Computed values

monoclinic Sc-Zn-Ga compound Sc₄Zn₂Ga₅ (P2/m, no. 10) by r2SCAN meta-GGA -> real part of the dielectric function at 633 nm 0.54, imaginary dielectric function ε_2(633 nm) 16
B2 PdAl (Pm-3m, no. 221) by r2SCAN meta-GGA -> formation energy -0.89 eV per atom; vs expt.: PdAl (phase not stated): formation enthalpy -185 kJ/mol
monoclinic C₁₀H₁₀Cl₂N₂S₂Zn (C2/c, no. 15) by r²SCAN+rVV10 -> calculated electronic band gap 2.59 eV
orthorhombic La-Y-Ga-Sn compound LaYGaSn (Amm2, no. 38) by r2SCAN meta-GGA -> average net Bader charge per La atom 1.29 e, average net Bader charge per Y atom 1.52 e, average net Bader charge per Ga atom -1.24 e, average net Bader charge per Sn atom -1.57 e
KNa2P3O9 (P-1) by r²SCAN shifted to the HSE06 gap -> refractive index in the long-wavelength limit 1.54, optical dielectric constant 2.37, refractive index at 589 nm 1.55, Δn (long-wavelength limit) 0.023, birefringence at 589 nm 0.024, ν_d 82
tetragonal Y-Pd-Au compound YPd₂Au₄ (I4/mmm, no. 139) by r2SCAN meta-GGA -> Y 4d orbital occupancy per atom 2.0, occupied Y 4d band center relative to the Fermi level -3.50 eV, Pd 4d orbital occupancy per atom 9.4, occupied Pd 4d band center relative to the Fermi level -2.56 eV, Au 5d orbital occupancy per atom 9.7, occupied Au 5d band center relative to the Fermi level -4.79 eV
tetragonal Ni₁₂InSb₃ (nickel indium antimonide) (P4/mmm, no. 123), 121Sb Mössbauer spectroscopy by r2SCAN meta-GGA -> mean isomer shift δ with respect to InSb 2.97 mm/s
monoclinic Y₆Sb₅S (C2/m, no. 12) by r²SCAN+rVV10 -> second-order elastic constant C11 126 GPa, second-order elastic constant C12 34.8 GPa, second-order elastic constant C13 48.3 GPa, second-order elastic constant C22 124 GPa, second-order elastic constant C23 47.9 GPa, second-order elastic constant C33 111 GPa